When In6NiMgSr2 (10-10) (P-3m1) (film thickness 12.0 Å) is calculated with r2SCAN (remark: doubtful: the cells may differ in a second way, such as a distortion that only some of them made, so their differences needn't come from the stated change), the work function is 3.15 eV.

We ran PBEsol on a sheet of Ti2ZrMoSe8 and found that its work function is 5.27 eV.

When the (010) surface of SrLaO4 (Cm) (4.1 Å film) is calculated with r2SCAN, the work function is 4.55 eV.

When Al2PdPtLa (100) (P4/nmm) (film thickness 6.5 Å) is calculated with r2SCAN, the work function is 3.79 eV.

We ran LDA on AlCoGe (100) (P4/nmm) (film thickness 11.7 Å) (remark: doubtful: the differences between the cells may be largely numerical noise or rounding) and found that its work function is 4.76 eV.

We ran v2-sregTM on AgIrMoW (010) (Pmm2) (film thickness 20.2 Å) and found that its work function is 4.99 eV.

When a (101)-oriented film of Ga2V6C (around 9 Å in thickness, indices relative to the ordered structure's axes, outermost V exchanged for Nb) is calculated with GAM, the work function is 3.74 eV.

When a (10-11)-oriented film of Sn4Ir3 (~7 Å thick, outermost Sn replaced by Pb) is calculated with r2SCAN, the work function is 4.00 eV.

We ran r2SCAN on WNb3CN3 (11-20) (P3m1) (film thickness 5.9 Å) and found that its work function is 4.19 eV.

We ran r2SCAN on 3R-CaGe2 (11-20) (film thickness 3.9 Å) and found that its work function is 3.06 eV.

When the (001) surface of Ti3Ni (Cmcm) (8.2 Å film) is calculated with LDA, the work function is 3.88 eV.

We ran r2SCAN on VNb5 (100) (C2/m) (film thickness 14.5 Å) and found that its work function is 3.68 eV.